Computed values

Within r²SCAN, Mo(i) in rhombohedral lithium metaniobate (space group R3c) (remark: the guest may have taken a host atom's site) is found to have a distance from the Mo atom to its nearest neighbour, O (charge +6) of 1.82 Å, a distance from the Mo atom to its nearest neighbour, O (charge +5) of 1.81 Å, a distance from the Mo atom to its nearest neighbour, O (charge +4) of 1.93 Å and a distance from the Mo atom to its nearest neighbour, O (charge +3) of 2.06 Å. Mo(Al) in YAG (yttrium aluminium garnet) (space group Ia-3d) (Wyckoff 16a site, 6-fold coordinated by O, mean neighbour distance 1.92 Å) was studied in DD-RSH-CAM (remark: this charge state isn't settled), where its distance from the Mo atom to its nearest neighbour, O (charge 0) equals 2.08 Å, its displacement of the Mo atom from the lattice site (charge 0) equals 0.00 Å, its distance from the Mo atom to its nearest neighbour, O (charge -1) equals 2.09 Å, its displacement of the Mo atom from the lattice site (charge -1) equals 0.07 Å, its distance from the Mo atom to its nearest neighbour, O (charge -2) equals 2.13 Å and its displacement of the Mo atom from the lattice site (charge -2) equals 0.24 Å.